Simulation summary

When VAl3 (space group I4/mmm) (D022 structure, in tension along [110], other stresses relaxed) is calculated with GGA-PBEsol (remark: not checked against measurements), the engineering tensile strain at peak stress is 17.5 %.
We ran GGA-PBEsol on GaSb (gallium antimonide) (space group #216) (tensile loading in the [110] direction, uniaxial stress state) (remark: not checked against measurements) and found that its engineering tensile strain at peak stress is 18.8 %.